DFT results

formula & space group & system & functional & remark & result \\
\hline
rutile-type iridium oxide & - & [100]–[001] shear strain: +2.25% & PBEsol & - & density of states within about 0.2 eV of the Fermi level 0.469 states/eV per atom; energy relative to the unstrained cell 1.863 meV/atom; shear stress 2.526 GPa \\
Cu$_{6}$Ge & R-3m, no. 166 & under an applied pressure of 6 GPa & mBEEF & - & density of states within about 0.2 eV of the Fermi level 0.271 states/eV per atom \\
NbO$_{6}$Pb$_{2}$Ta & P4/mmm, no. 123 & - & rSCAN & - & density of states within about 0.2 eV of the Fermi level 0.416 states/eV per atom \\
CuRuZn$_{2}$ & Fm-3m, no. 225 & - & r²SCAN & - & density of states within about 0.2 eV of the Fermi level 0.284 states/eV per atom; mean Fermi velocity 6.458 10⁵ m/s; energy relative to the P4/mmm structure 86.74 meV/atom \\
In$_{4}$IrSc$_{5}$ & P4/mmm, no. 123 & (001) in-plane biaxial strain of +1% & WC & - & density of states within about 0.2 eV of the Fermi level 0.802 states/eV per atom \\
CrMoW$_{2}$ & P4/mmm, no. 123 & - & HSE06 & - & density of states within about 0.2 eV of the Fermi level 0.295 states/eV per atom; mean Fermi velocity 6.258 10⁵ m/s \\
Au$_{2}$BRh$_{4}$Sc$_{2}$ & I4/mmm, no. 139 & - & HSE06 & - & density of states within about 0.2 eV of the Fermi level 0.253 states/eV per atom \\
HfSe$_{2}$Te$_{2}$Ti & C2/m, no. 12 & - & rev-vdW-DF2 & - & density of states within about 0.2 eV of the Fermi level 0.306 states/eV per atom \\
C54 titanium digermanide & - & uniaxially strained by +3% along [100], zero transverse strain & HISS+SOC & - & density of states within about 0.2 eV of the Fermi level 0.258 states/eV per atom; energy relative to the unstrained cell 10.24 meV/atom; uniaxial stress, positive in tension 6.862 GPa \\
F$_{2}$NiS$_{2}$ & C2/m, no. 12 & - & HSE06 & - & density of states within about 0.2 eV of the Fermi level 0.196 states/eV per atom; spin polarisation near the Fermi level -18.65 %; largest spin moment on one atom 1.796 μB \\
Ag$_{4}$AlHg$_{5}$ & P4/mmm, no. 123 & fixed Ag$_{4}$Zn$_{5}$Al cell & PBEsol & doubtful & density of states within about 0.2 eV of the Fermi level 0.253 states/eV per atom \\
IrNi$_{2}$W & I4/mmm, no. 139 & - & LDA & doubtful: the average over energy may be far from the value at the Fermi level itself, and can even change the other way & density of states within about 0.2 eV of the Fermi level 0.796 states/eV per atom \\
Au3Mg & I4/mmm & +2% uniaxial strain along [001], other dimensions held & r²SCAN & - & density of states within about 0.2 eV of the Fermi level 0.284 states/eV per atom; mean Fermi velocity 12.19 10⁵ m/s; energy relative to the unstrained cell 3.214 meV/atom; uniaxial stress, positive in tension 2.954 GPa \\
ReMo₂WS₈ & - & 2D form, uniaxially strained by +1% along a shortest lattice vector & r²SCAN+rVV10 & - & density of states within about 0.2 eV of the Fermi level 0.249 states/eV per atom \\
C$_{2}$Ge$_{3}$Pb$_{2}$Si$_{3}$ & R3m, no. 160 & fixed Hf$_{2}$Si$_{3}$C$_{2}$Ge$_{3}$ cell & MS2 & - & density of states within about 0.2 eV of the Fermi level 0.222 states/eV per atom \\
O$_{6}$V$_{2}$W & C2, no. 5 & non-spin-polarized & HSE06 & - & density of states within about 0.2 eV of the Fermi level 0.351 states/eV per atom \\